First-principles data

Calculations on MgPt5Ge (No. 123) with DFT-r2SCAN yield a partial DOS of Pt 5d states at EF per eV and Pt atom of 0.63, a partial DOS of Ge 4s states at EF per eV and Ge atom of 0.052 and a partial DOS of Ge 4p states at EF per eV and Ge atom of 0.30. With DFT-r2SCAN, we obtain for Ca4Pt3Au (No. 123) a shear modulus G of 31.7 GPa, a Young's modulus of 82.9 GPa, a Poisson's ratio of 0.31, a calculated density of 9.10 g/cm³, a bulk modulus −V(∂P/∂V) of 72.3 GPa and an elastic anisotropy (universal index) of 0.06.